Simulation summary

According to PBEsol, LaNO2Ti (I212121) (remark: doubtful: two programs disagree under PBEsol) has a static relative permittivity of 274.9.
At the PET-OMat-S (machine-learned potential) level, GeLaNRu (P4/nmm) shows an atomic volume of 17.7 Å³ per atom.